Calculated properties

1. Cd at the (11-21)[1-100] symmetric tilt grain boundary in hcp Ti, substituting for Ti 3.9 Å from the boundary plane, one solute atom per 0.74 nm²: DFT (r2SCAN) (remark: this method missed its lab check) segregation energy relative to a substitutional site in bulk Ti (negative = favorable segregation) 0.13 eV